Computed values

## RuO4 adsorbed on TiN(111), with a full layer of NH in the places of the next N, coverage 1.08 per nm², intact
r2SCAN+rVV10 results
remark: an idealized termination; a bond of the surface opens
minimum O-Ti distance between adsorbate O and surface Ti: 1.92 angstrom
shortest H···O hydrogen-bond distance (surface N-H donor): 2.17 angstrom
maximum adsorption-induced Ru–O bond length change: 0.192 angstrom